* Y2Pt4Al3Ge (P-4m2): r2SCAN average volume per atom 18 Å³ per atom
* Sc₃MgN (C2/m, No. 12): r2SCAN average volume per atom 19 Å³ per atom
* SrAcON (P4/mmm, No. 123): r2SCAN average volume per atom 19 Å³ per atom
* Sr₂Pt₃AuAs₄ (P4̄m2, No. 115): r2SCAN average volume per atom 20 Å³ per atom
* Ag₄AuZn₂ (Pbam, No. 55): r2SCAN average volume per atom 17 Å³ per atom
* YScAs (I4/mmm, No. 139): r2SCAN average volume per atom 22 Å³ per atom
* Ce₆Ru₂Hg (C2/m, No. 12): r2SCAN average volume per atom 25 Å³ per atom
* CoMnO₄ (P1̄, No. 2): r²SCAN+U average volume per atom 9 Å³ per atom